First-principles data

At the ωB97M-V/C-PCM//B3LYP-D4 level, the aqueous cleavage of the Ga-N bond of Ga(OH)2(H2O)-NHGa(OH)2(H2O) (a cluster model of GaN) by oxalic acid (3 extra explicit H2O, [etchant] = 1 M, incoming ligand coordinates to the metal first) (remark: this method missed its lab check; the change with temperature is unreliable; rough, as its top isn't a saddle; the metal has fewer neighbors than in many solids, so may react far more easily than its film; the metal may hold too few waters; ωB97M-V's barriers on metals are below measured ones; forms with a further bridge, which can be much lower, were left out) shows a log10 of the per-bond transition state theory rate in s⁻¹ at 80 °C in 1 M etchant of 4.2.
According to ωB97M-V/C-PCM//B3LYP-D4, Ge–H bond oxidation by peracetic acid (PAA) in water for the GeH(SiH$_{3}$)F-H cluster model of SiGe (explicit solvation by 3 extra waters, 1 molar etchant, oxidation in more than one elementary step) (remark: this method missed its lab check; the change with temperature is unreliable; B3LYP-D4 and ωB97M-V disagree, so the saddle may be misplaced; probably too high, as this functional overestimates saddles with a long O-O bond; ωB97M-V's barriers for Ge and SiGe are far above those from measured etch rates) has a log10 of the per-bond transition state theory rate in s⁻¹ at 80 °C in 1 M etchant of -8.1.
At the ωB97M-V/C-PCM//B3LYP-D4 level, the aqueous cleavage of the Ge-H bond of GeH(GeH3)2-H (a cluster model of germanium) by water (helped by NH3) (3 further explicit waters, etchant at 1 mol/L, direct path with no adduct) (remark: this method missed its lab check; the change with temperature is unreliable; ωB97M-V's barriers for Ge and SiGe are far above those from measured etch rates) shows a log10 of the per-bond transition state theory rate in s⁻¹ at 80 °C in 1 M etchant of -10.9.
According to LC-ωPBE-D3(BJ)/SMD//B3LYP-D4, Si–C bond cleavage by aqueous F⁻ in the low-k organosilicate cluster model Si(OH)$_{2}$F-CH$_{3}$ (1 M etchant, 3 more waters treated explicitly, associative channel) (remark: this method missed its lab check; the change with temperature is unreliable) has a log10 of the per-bond transition state theory rate in s⁻¹ at 80 °C in 1 M etchant of -16.8.